Computed values

At the r²SCAN level, an O atom (bonded to 1 In, 2 Ga and 1 Zn; to 1 In, 1 Ga and 1 Zn without the defect; 2.48 Å from the defect) at an O vacancy holding one H (charge -1; as H on metal; the missing O was bonded to 2 Ga and 1 Zn; nearest metals Ga at 1.5 Å, Ga at 1.6 Å, Zn at 2.0 Å, Ga at 3.5 Å and Zn at 3.5 Å) in a-InGaZnO (In:Ga:Zn = 1:3:2) (remark: such values missed their lab check; a learned potential made the glass; metals trap two of the electrons, and in HSE06 such forms are almost never as stable as charge +1) shows a ¹⁷O quadrupole coupling constant (C_Q) of 2.17 MHz and an asymmetry parameter η of the electric field gradient tensor of 0.76.

According to HSE06 + one-dimensional multiphonon theory, a bismuth-on-silicon substitution in sinoite (Si2N2O) (net spin 0 μB at charge +1 and 1 μB at charge 0) (remark: such values missed their lab check badly, and real capture can be far faster) has a direct multiphonon hole capture cross-section at 300 K, charge state 0 of 3.2e-17 cm², a direct multiphonon hole capture cross-section at 150 K, charge state 0 of 2.5e-17 cm², a direct multiphonon hole capture cross-section at 450 K, charge state 0 of 4.5e-17 cm², a Cp (300 K, direct multiphonon capture, defect charge q = 0 before capture) of 2.5e-10 cm³/s and an activation energy of the hole capture cross section near 300 K for charge state 0 of 0.02 eV.